Calculated properties

* gas-phase reaction SiMe3Et → SiMe2Et + Me: a collision-limit estimate on ωB97M(2)//PBE0-D3(BJ) (remark: not checked against measurements) upper-bound log10 k(p→∞) at 200 °C, with k in s⁻¹ -24.4, upper-bound log10 k(p→∞) at 300 °C, with k in s⁻¹ -16.8, upper-bound log10 k(p→∞) at 400 °C, with k in s⁻¹ -11.6